Simulation summary

| Formula | Symmetry | Case | Functional | Remark | Result | lab value |
|---|---|---|---|---|---|---|
| PbO | P4/nmm | sheet, 3 layers | LDA | - | ionization potential 4.55 eV | - |
| AlB2-type YB2(11-20) surface | No. 191 | 8.2 Å thick | PBE | doubtful: it includes the strain energy of another functional's geometry | γ_surf 2.03 J/m2 | - |
| zincblende GaP | - | - | GLLB-SC | - | effective mass of electrons 0.31 m0 | electron mass 0.35 m_e (298 K) |
| MgZnSe2 | No. 156 | - | PBEsol | - | ε_s 8.8 | - |
| TaNbAsP(100) surface | No. 44 | 5.0 Å thick | SevenNet-0 (machine-learned potential) | - | γ_surf 1.94 J/m2 | - |
| MgCdSe2(10-10) surface | No. 186 | 7.5 Å thick | PBE | - | ionization potential 5.80 eV | - |
| HfZrC2 | Pmmn | neutral Zr vacancy, 32-atom cell | LDA | - | mean outward relaxation of the nearest neighbours around the defect 0.091 Å; largest atomic shift in the host crystal 0.098 Å | - |
| AlCu | P63/mmc | Au substituting for Cu, 12.5% Au | r2SCAN | - | a-axis length 2.772 Å; length of lattice vector c 8.205 Å; ⟨d⟩ from the doped site to its 12 NNs 2.712 Å; change in average atomic volume 3.366 % | - |
| LaTaO4 | No. 36 | - | HSE06 | - | theoretical widest gap in the density of states around E_F 4.869 eV; theoretical electronic gap between occupied and empty levels 4.869 eV | - |
| SiO2 | - | (10-10) film, about 7 Å thick, with Se for the outermost O | HSE06@PBE | - | theoretical energy gap 2.56 eV | - |
| ZrO2 | No. 68 | biaxially strained by +2% in the (110) plane | HSE06@PBE | - | theoretical widest gap in the density of states around E_F 6.032 eV; theoretical electronic gap between occupied and empty levels 6.032 eV | unstrained ZrO2 (phase not stated): band gap 5.8 eV (indirect) |
| B1 ZrN(001) surface | - | 9.1 Å thick | WC | - | electronic density of states near the Fermi level (within about 0.2 eV) 0.416 states/eV per atom | - |
| CsAgF3(100) surface | No. 140 | 12.6 Å thick | WC | doubtful: it includes the strain energy of another functional's geometry | γ_surf 0.35 J/m2 | - |
| Re3Co | - | (10-10) thin film, ~9 Å thick, outermost Re replaced by W | r2SCAN | - | work function 4.48 eV | - |
| BiSbS3 | P21/m | sheet, 1 layer | LDA | - | EA 5.26 eV | - |
| TaMoS2Se2 | - | neutral tantalum vacancy (V_Ta) in a sheet, calculated in a cell of 36 atoms | PBE | - | work function 5.60 eV | - |
| NbMo3Se5Te3 | No. 156 | - | PBE | - | electronic density of states near the Fermi level (within about 0.4 eV) 0.255 states/eV per atom; max. atomic spin moment m_s 0.000 μ_B | - |
| MoS2 | - | atomically thin sheet | PBEsol | - | theoretical widest gap in the density of states around E_F 1.591 eV; theoretical electronic gap between occupied and empty levels 1.591 eV | - |
| MgZn4S4Se | No. 160 | - | r2SCAN | - | theoretical widest gap in the density of states around E_F 2.221 eV; theoretical electronic gap between occupied and empty levels 2.221 eV | - |
| W2Mo | Fmmm | (010) surface, 11.1 Å film | LDA | doubtful: it includes the strain energy of another functional's geometry | γ_surf 3.66 J/m2 | - |
| kesterite Cu2ZnSnS4 | - | indium-for-zinc substitution (In_Zn), substituted fraction x = 1/4 | PBEsol | - | a-axis length 5.430 Å; length of lattice vector c 10.86 Å; ⟨d⟩ from the doped site to its 4 NNs 2.481 Å; change in average atomic volume 2.587 % | - |
| TaS2 | - | atomically thin sheet | PBEsol | - | a-axis length 3.329 Å; nearest-neighbor distance averaged over all atoms 2.460 Å; vertical distance between the top and bottom atoms 3.071 Å; average distance between S and its 3 nearest neighbours 2.460 Å | - |
| In3Ga3B2N8 | No. 8 | - | PBE | - | volume 12.1 Å3/atom | - |
| WMoS3Se | P3m1 | Cr substituting for Mo, 1 in 4 | rVV10 | doubtful: it includes the strain energy of another functional's geometry | substitution energy E_sub 0.88 eV | - |
| SnSi2Ge3 | No. 1 | neutral tin self-interstitial (Sn_i), 24-atom cell, chemical potentials of the pure elements | PET-OMat-S (machine-learned potential) | - | formation energy 2.58 eV | - |
| TaWMo | Fmm2 | (010) surface, 9.2 Å film | EAM (force field) | - | γ_surf 2.25 J/m2 | - |
| Ge5Si | No. 156 | phosphorus-for-silicon substitution (P_Si), substituted fraction x = 1/4 | PBE0 | doubtful | total spin moment per cell 0.000 μ_B; max. atomic spin moment m_s 0.000 μ_B | - |
| corundum-type Rh2O3(0001) surface | - | 4.6 Å thick | PBEsol | - | nearest-neighbor distance averaged over all atoms 1.917 Å; film thickness t from the outermost nuclear positions 3.301 Å; shortest interatomic contact 1.894 Å | - |
| In4NSb3 | Amm2 | - | LDA | - | electronic density of states near the Fermi level (within about 0.4 eV) 0.317 states/eV per atom | - |
| Cu2TeSe(11-20) surface | No. 187 | 4.1 Å thick | PBEsol | - | electronic density of states near the Fermi level (within about 0.2 eV) 1.001 states/eV per atom | - |
| CdZnO2(11-20) surface | No. 156 | 6.9 Å thick | PET-MAD-S 1.6+D3(BJ) (machine-learned potential) | - | γ_surf 1.01 J/m2 | - |
| B3 MgSe(110) surface | - | 6.3 Å thick | PBEsol+D3 | - | theoretical lowest direct bandgap 2.731 eV | bulk MgSe (zinc blende, F-43m): band gap 4.05 eV (300 K) |